Calculated properties

When SrCaBr2 [R-3m, rhombohedral] (uniaxially strained by +1.5% along [1-100]) is calculated with BLYP (remark: without LO-TO splitting), the maximum zone-center phonon frequency (no LO-TO splitting) is 169 cm^-1.

We ran GFN1-xTB (tight binding) on TiSi3C4 [Pmm2, orthorhombic] (remark: without LO-TO splitting) and found that its maximum zone-center phonon frequency (no LO-TO splitting) is 760 cm^-1.